## tetragonal CoLaNiP$_2$ (space group I$\bar{4}$m2, #119)
PET-OMat-S (machine-learned potential) results
elastic constant C44: 44.48 GPa
Poisson's ratio (Hill average): 0.331
longitudinal speed of sound in a polycrystal: 5.004 km/s
transverse speed of sound in a polycrystal: 2.514 km/s
elastic Debye temperature: 332.4 K

## tetragonal CuHfY (space group P4/nmm, #129)
MACE-MPA-0 (machine-learned potential) results
elastic constant C44: 34.16 GPa
Poisson's ratio (Hill average): 0.315
longitudinal speed of sound in a polycrystal: 3.773 km/s
transverse speed of sound in a polycrystal: 1.960 km/s
elastic Debye temperature: 231.7 K

## cubic IrPSe (space group P2$_1$3, #198)
LDA results
elastic constant C44: 101.0 GPa
Poisson's ratio (Hill average): 0.247
longitudinal speed of sound in a polycrystal: 5.926 km/s
transverse speed of sound in a polycrystal: 3.436 km/s
elastic Debye temperature: 450.7 K

## trigonal N$_6$NbTi$_5$ (space group P$\bar{3}$m1, #164)
SevenNet-l3i5 (machine-learned potential) results
elastic constant C44: 147.3 GPa
Poisson's ratio (Hill average): 0.304
longitudinal speed of sound in a polycrystal: 8.800 km/s
transverse speed of sound in a polycrystal: 4.673 km/s
elastic Debye temperature: 725.7 K

## Mo3Cr5 (space group P4/mmm)
PET-OMat-S (machine-learned potential) results
elastic constant C44: 83.10 GPa
Poisson's ratio (Hill average): 0.305
longitudinal speed of sound in a polycrystal: 6.503 km/s
transverse speed of sound in a polycrystal: 3.445 km/s
elastic Debye temperature: 484.8 K

## tetragonal InPd$_2$Pt (space group P4/mmm, #123)
PET-OMAD-S (machine-learned potential) results
elastic constant C44: 75.75 GPa
Poisson's ratio (Hill average): 0.357
longitudinal speed of sound in a polycrystal: 4.138 km/s
transverse speed of sound in a polycrystal: 1.954 km/s
elastic Debye temperature: 261.3 K

## GaInS2 (space group R-3m)
optB88-vdW results
elastic constant C44: 19.16 GPa
Poisson's ratio (Hill average): 0.336
longitudinal speed of sound in a polycrystal: 4.109 km/s
transverse speed of sound in a polycrystal: 2.042 km/s
elastic Debye temperature: 245.1 K

## NbCuB (space group P-62m)
MACE-MPA-0 (machine-learned potential) results
elastic constant C44: 145.2 GPa
Poisson's ratio (Hill average): 0.314
longitudinal speed of sound in a polycrystal: 6.434 km/s
transverse speed of sound in a polycrystal: 3.351 km/s
elastic Debye temperature: 495.7 K

## Sr2SCl2 (space group R-3m)
PET-OMat-S+D3(BJ) (machine-learned potential) results
elastic constant C44: 10.32 GPa
Poisson's ratio (Hill average): 0.266

## Ag2HgGeTe4 (space group I-42m)
PBEsol results
elastic constant C44: 20.52 GPa
Poisson's ratio (Hill average): 0.367
longitudinal speed of sound in a polycrystal: 3.142 km/s
transverse speed of sound in a polycrystal: 1.441 km/s
elastic Debye temperature: 153.4 K

## HP3-silicon disulfide
PBEsol results
elastic constant C44: 32.62 GPa
Poisson's ratio (Hill average): 0.211
longitudinal speed of sound in a polycrystal: 4.739 km/s
transverse speed of sound in a polycrystal: 2.869 km/s
elastic Debye temperature: 338.7 K

## hexagonal FI$_2$Y (space group P6$_3$/mmc, #194)
PET-MAD-S 1.6+D3(BJ) (machine-learned potential) results
elastic constant C44: 8.16 GPa
Poisson's ratio (Hill average): 0.260

## In4AlN5 (space group I-4m2)
PET-OMAD-S (machine-learned potential) results
elastic constant C44: 79.84 GPa
Poisson's ratio (Hill average): 0.321
Vickers hardness (empirical estimate): 8.771 GPa
longitudinal speed of sound in a polycrystal: 5.852 km/s
transverse speed of sound in a polycrystal: 3.007 km/s
elastic Debye temperature: 412.3 K

## rhombohedral BaCaClP (space group R3m, #160)
PET-OMat-S+D3(BJ) (machine-learned potential) results
elastic constant C44: 18.17 GPa
Poisson's ratio (Hill average): 0.272
longitudinal speed of sound in a polycrystal: 4.083 km/s
transverse speed of sound in a polycrystal: 2.286 km/s
elastic Debye temperature: 245.2 K

## KNbO2 (space group R3m)
PET-OMat-S (machine-learned potential) results
elastic constant C44: 49.65 GPa
Poisson's ratio (Hill average): 0.262
longitudinal speed of sound in a polycrystal: 6.662 km/s
transverse speed of sound in a polycrystal: 3.783 km/s
elastic Debye temperature: 530.4 K

## tetragonal IrRuSi$_2$Sr (space group I$\bar{4}$m2, #119)
PET-OMat-S (machine-learned potential) results
elastic constant C44: 72.08 GPa
Poisson's ratio (Hill average): 0.189
longitudinal speed of sound in a polycrystal: 4.899 km/s
transverse speed of sound in a polycrystal: 3.033 km/s
elastic Debye temperature: 378.3 K

## tetragonal Al$_4$LaSc$_5$ (space group P4/mmm, #123)
PET-OMat-S (machine-learned potential) results
elastic constant C44: 62.05 GPa
Poisson's ratio (Hill average): 0.268
longitudinal speed of sound in a polycrystal: 5.228 km/s
transverse speed of sound in a polycrystal: 2.942 km/s
elastic Debye temperature: 350.0 K

## tetragonal CuTa$_2$W$_2$ (space group I4/mmm, #139)
EAM (force field) results
elastic constant C44: 106.3 GPa
Poisson's ratio (Hill average): 0.297
longitudinal speed of sound in a polycrystal: 4.257 km/s
transverse speed of sound in a polycrystal: 2.288 km/s
elastic Debye temperature: 302.8 K

## rhombohedral F$_6$SnSr (space group R$\bar{3}$, #148)
SOGGA11 results
remark: doubtful
elastic constant C44: 5.41 GPa

## tetragonal LaSiTa (space group P4/nmm, #129)
PBEsol results
elastic constant C44: 14.99 GPa
Drude plasma energy (mean over directions): 2.881 eV
Drude plasma energy (in the basal plane): 3.158 eV
Drude plasma energy (along c): 2.228 eV
resistivity times mean free path, ρλ (mean over directions): 23.62 10⁻¹⁶ Ω m²
resistivity times mean free path, ρλ (in the basal plane): 20.20 10⁻¹⁶ Ω m²

## tetragonal BaCl$_4$I$_4$Sr$_3$ (space group I4mm, #107)
SevenNet-0 (machine-learned potential) results
remark: doubtful: the cell is unstable against strain in DFT
elastic constant C44: 7.05 GPa
Poisson's ratio (Hill average): 0.347
longitudinal speed of sound in a polycrystal: 3.182 km/s
transverse speed of sound in a polycrystal: 1.540 km/s
elastic Debye temperature: 154.4 K

## rhombohedral AgAsBa$_2$ (space group R$\bar{3}$m, #166)
PET-OMat-S+D3(BJ) (machine-learned potential) results
elastic constant C44: 17.17 GPa
Poisson's ratio (Hill average): 0.271
longitudinal speed of sound in a polycrystal: 2.778 km/s
transverse speed of sound in a polycrystal: 1.557 km/s
elastic Debye temperature: 152.0 K

## Y3Ni2Cu (space group P4/mmm)
PET-OMat-S (machine-learned potential) results
elastic constant C44: 32.01 GPa
Poisson's ratio (Hill average): 0.321
longitudinal speed of sound in a polycrystal: 4.432 km/s
transverse speed of sound in a polycrystal: 2.275 km/s
elastic Debye temperature: 280.5 K

## tetragonal PdRh$_2$Ti (space group P4/mmm, #123)
PET-OMAD-S (machine-learned potential) results
elastic constant C44: 154.7 GPa
Poisson's ratio (Hill average): 0.275
longitudinal speed of sound in a polycrystal: 6.016 km/s
transverse speed of sound in a polycrystal: 3.354 km/s
elastic Debye temperature: 462.5 K